We ran HSE06 defect energies in mass action on 4H-SiC:Al ([Al] = 10^20.15 cm⁻³, growth temperature 2200 °C, anion share 0.8) (remark: in holes, at the solubility limit) and found that its log₁₀(doping limit/cm⁻³) is 19.33.